Simulation summary

Task: estimate the HSE06 result for a pair made of oxygen-site fluorine and hafnium-site calcium in m-hafnia (q = 0, S = 1/2, 3-fold coordinated O site with a mean Hf–O distance of 2.08 Å, approximate C1 symmetry) (remark: this charge is never the stable one).
Answer: net spin on all the Ca atoms 0.01 electrons, net spin on all the F atoms 0.00 electrons, net spin on all the Hf atoms -0.03 electrons and net spin on all the O atoms 1.01 electrons

Task: estimate the r²SCAN on HSE06 geometries result for a pair made of gallium-site magnesium and gallium-site calcium in GaN (gallium(III) nitride) (-1 charge state, S = 1/2, symmetry close to Cs).
Answer: net spin on all the Ca atoms 0.04 electrons, net spin on all the Ga atoms -0.02 electrons, net spin on all the Mg atoms 0.00 electrons and net spin on all the N atoms 0.97 electrons